DFT results

[r2SCAN+rVV10] ZrHg (#123), (100) surface plane: E_surf = 1.8 J/m^2
[r2SCAN+rVV10] RhSbS (#31), (110) surface plane: E_surf = 1.1 J/m^2
[r2SCAN+rVV10] CsIr2Si2 (#139), (001) surface plane, a different cut: E_surf = 0.7 J/m^2
[r2SCAN meta-GGA] RaAl2Ge2 (#139), (001) surface plane: E_surf = 0.5 J/m^2
[r2SCAN+rVV10] ThGa2 (#141), (112) surface plane: E_surf = 1.4 J/m^2
[r2SCAN+rVV10] half-Heusler MgPdSb (F-43m), (100) surface: E_surf = 1.2 J/m^2
[r2SCAN+rVV10] BaSi2 (#191), (20-21) surface plane: E_surf = 0.7 J/m^2
[r2SCAN meta-GGA] BaIr2P2 (I4/mmm), (001) surface, another cut: E_surf = 0.8 J/m^2
[r2SCAN+rVV10] LiBiOCl2 (#129), (001) surface plane: E_surf = 0.1 J/m^2
[r2SCAN+rVV10] K2BaTe2 (P-3m1), (01-13) surface: E_surf = 0.3 J/m^2
[r2SCAN meta-GGA] Y2Ni6In (#141), (001) surface plane, ISPIN = 1: E_surf = 1.4 J/m^2
[r2SCAN meta-GGA] Hf4CS (#194), (10-10) surface plane: E_surf = 2.2 J/m^2
[r2SCAN+rVV10] CdCl2-type CdBr2, (0001) surface plane: E_surf = 0.1 J/m^2
[r2SCAN+rVV10] MoS3 (#11), (100) surface plane, a different cut (remark: perhaps lowered by a distortion): E_surf = 0.2 J/m^2
[r2SCAN+rVV10] LaPd3B (#221), (111) surface plane: E_surf = 1.1 J/m^2
[r2SCAN+rVV10] SrCuSi (P63/mmc), (10-11) surface: E_surf = 1.2 J/m^2
[DFT (PBE)] Mg2Pb (Fm-3m), (111) surface: E_surf = 0.4 J/m^2
[r2SCAN meta-GGA] HfTl (#164), (0001) surface plane: E_surf = 0.2 J/m^2
[r2SCAN+rVV10] BaGa2H2 (#164), (0001) surface plane: E_surf = 0.9 J/m^2
[r2SCAN meta-GGA] Chevrel-phase AgMo6S8, (3-1-21) surface plane: E_surf = 0.6 J/m^2
[r2SCAN+rVV10] NbRuSb half-Heusler, (100) surface plane: E_surf = 2.5 J/m^2
[r2SCAN meta-GGA] LaPtSi3 (I4mm), (103) surface: E_surf = 1.3 J/m^2
[r2SCAN meta-GGA] LaNiBi2 (P4/nmm), (001) surface, no spin: E_surf = 0.7 J/m^2
[r2SCAN meta-GGA] BaPdPb (#62), (101) surface plane: E_surf = 0.5 J/m^2
[r2SCAN+rVV10] ordered Ba0.2Sr0.6Ca0.2Pt (#63), (010) surface plane: E_surf = 0.4 J/m^2
[r2SCAN+rVV10] La2C2Te (#14), (10-1) surface plane: E_surf = 0.7 J/m^2
[DFT (PBE)] fluorite-type AuGa2, (111) surface plane: E_surf = 0.6 J/m^2
[r2SCAN meta-GGA] HfZr2Ga5Bi2 (#139), (001) surface plane: E_surf = 0.6 J/m^2
[r2SCAN meta-GGA] BaPdH (Cmcm), (111) surface: E_surf = 0.2 J/m^2
[r2SCAN+rVV10] CoTiTe (#216), (110) surface plane, ISPIN = 1: E_surf = 0.9 J/m^2
[DFT (PBE)] L12 TiPt3, (221) surface plane: E_surf = 2.0 J/m^2
[DFT (PBE)] ZrTe3 (P21/m), (001) surface: E_surf = 0.0 J/m^2